Calculated properties

DD-RSH-CAM predicts that tetragonal KNaO (P4/nmm) has a calculated band-gap energy of 5.39 eV.
DFT (r2SCAN) gives monoclinic I6KRb3Tl2 (C2) a calculated band-gap energy of 3.80 eV.
DFT-PBEsol predicts that Cs2Ta2TeSSe4 (P1) (on the lattice of Cs2V2TeSSe4) has a calculated band-gap energy of 0.00 eV.
TPSSh predicts that tetragonal Cs5CuO2Te (P4/mmm) (P = 1 GPa) has a calculated band-gap energy of 1.81 eV.